orthorhombic InGa2AuSb4 (space group No. 25) | DFT-r2SCAN (remark: doubtful) | electronic DOS in a window of about ±0.2 eV centered on the Fermi energy: 0.376 states/eV per atom
delafossite CuScO2 (space group R-3m), at 6 GPa | DFT-PBE (remark: doubtful) | Sc-site bond length averaged over the 2 nearest neighbours: 1.960 Å
monoclinic SnWS4 (space group No. 10), constrained to the SnWSe4 lattice | r2SCAN+rVV10 (remark: doubtful) | electronic DOS in a window of about ±0.2 eV centered on the Fermi energy: 0.190 states/eV per atom
orthorhombic Ga3N2As (space group No. 44) | DFT-PBEsol (remark: doubtful) | electronic DOS in a window of about ±0.2 eV centered on the Fermi energy: 0.051 states/eV per atom
tetragonal BaGeH4 (space group No. 129) | DFT (LDA) (remark: doubtful: it includes the strain energy of another functional's geometry) | enthalpy of formation: -0.23 eV atom⁻¹
orthorhombic Ta3WNbC5 (space group No. 44) | PET-MAD-S 1.6 (machine-learned potential) | enthalpy of formation: -0.54 eV atom⁻¹
Mg2Cd3Co3O8 (space group Pm) | SevenNet-l3i5 (machine-learned potential) (remark: not the ground state) | G_VRH: 24.50 GPa | aggregate Young's modulus Y (VRH): 67.77 GPa | Poisson's ratio νH in the Hill approximation: 0.383 | longitudinal acoustic velocity (polycrystalline average): 5.025 km/s | isotropic aggregate VS: 2.187 km/s | θD from elastic constants: 305.2 K
trigonal Ti2Ta (space group No. 156) | PET-MAD-S 1.6 (machine-learned potential) (remark: without LO-TO splitting) | highest-frequency Γ mode without LO–TO splitting: 267 1/cm
hexagonal NiCoCu2In2 (space group No. 187), constrained to the NiAgCu2In2 lattice | DFT-PBE | mean nearest-neighbour distance: 2.654 Å | Co-site bond length averaged over the 11 nearest neighbours: 2.826 Å
cubic EuBaHfTiO6 (space group No. 216) | MACE-MPA-0 (machine-learned potential) | lowest ω_opt(Γ) (< 0 if imaginary): -116.0 1/cm
iron selenide (FeSe), ultrathin sheet, in-plane strain: -1.6%, biaxial | DFT-PBE (remark: doubtful) | lowest ω_opt(Γ) (< 0 if imaginary): 141.6 1/cm
monoclinic Ge2SiN4 (space group No. 9) | PET-OMat-S (machine-learned potential) | volume: 11.0 Å³/atom